At the r²SCAN+rVV10 level, Ba5As2OS in Cmc21, No. 36 shows a principal EFG component V_zz at the O site of 1.88 ×10²¹ V/m², an asymmetry parameter of the electric field gradient at O of 0.44, an abs(C_Q) for O of 1.16 MHz, a highest zero-field quadrupole resonance frequency of the O nuclei of 0.337 MHz, a principal EFG component V_zz at the S site of 0.52 ×10²¹ V/m² and an asymmetry parameter of the electric field gradient at S of 0.82.
According to r2SCAN, Ca2ScF7 in P21/c, No. 14 has a mean atoms-in-molecules (AIM) basin volume for Ca of 11.3 Å3, a mean atoms-in-molecules (AIM) basin volume for Sc of 8.0 Å3 and a mean atoms-in-molecules (AIM) basin volume for F of 12.9 Å3.
At the r2SCAN level, ScHfNb2C4 in R3m, No. 160 shows a density of states at the Fermi level with spin-orbit coupling of 0.27 per eV per atom and an atomization energy per atom with SOC of 7.43 eV per atom.
According to r²SCAN+U, KMnClF2 in P4/mmm, No. 123 has an effective mass of electrons of 0.49 m₀.
According to r2SCAN, Sc3Se4 in C2/m, No. 12 has a ρλ product along the least favorable axis of 34.5 ×10⁻¹⁶ Ω m².
At the r²SCAN+rVV10 level, C14H8F6N2 in P21/c, No. 14 shows an electron effective mass for density of states calculations of 11 m₀, an electron effective density of states (Nc) at room temperature of 9e+20 cm^-3, an energy separation to the next conduction band of 0.00 eV, a valence-band density-of-states effective mass of 32 m₀, a valence-band effective DOS at room temperature of 4.5e+21 cm^-3 and a splitting of the top two valence bands of 0.00 eV.
At the r²SCAN+rVV10 level, Li2CaUTe4 in P2/m shows a mean Bader effective charge Q_B of Li of 0.90 e, a mean Bader effective charge Q_B of Ca of 1.45 e, a mean Bader effective charge Q_B of U of 1.77 e and a mean Bader effective charge Q_B of Te of -1.26 e.
According to r2SCAN, Ag3ScCl6 in R-3, No. 148 has a n(Ag 4d) per atom summed over filled states of 9.9, an occupied Ag 4d band center relative to the valence band maximum of -1.56 eV, a n(Sc 3d) per atom summed over filled states of 1.5, a n(Cl 3p) per atom summed over filled states of 5.5 and an occupied Cl 3p band center relative to the valence band maximum of -2.69 eV.